Calculated properties

DFT (r2SCAN) predicts that KLi3Hg2 in #191 has a ρ_calc of 5.23 g/cm³, an atomization energy per atom of 1.32 eV per atom and a N(E_F) of 0.493 per eV per atom. r2SCAN+rVV10 gives Zr2CI2 in #164 a ρ_calc of 6.49 g/cm³, a decomposition energy (negative if stable) of -1 meV per atom, an atomization energy per atom of 5.59 eV per atom and a N(E_F) of 0.15 per eV per atom.